Calculated properties

formula  symmetry  system  method  remark  result
wurtzite AlN  P63mc, #186  Zr_Al, charge 0, spin 1/2, about Cs symmetry, nucleus: Al with 4 N at 1.85 to 1.90 Å, 3.2 Å from the atom with the most spin, mean of 2 alike  PBEsol on HSE06 geometries  the sign means little, as η is near 1  aluminum-27 nuclear quadrupole coupling eQV_zz/h 2.18 MHz
sapphire (Al2O3)  -  Bi replacing Al, charge -1, spin 1/2, about C3 symmetry, nucleus: Al with 6 O at 1.85 to 2.00 Å, 4.65 Å from the atom with the most spin, mean of 3 alike  r2SCAN on HSE06 geometries  -  aluminum-27 nuclear quadrupole coupling eQV_zz/h 2.60 MHz; net unpaired spin inside the atomic Voronoi polyhedron 0.003 electrons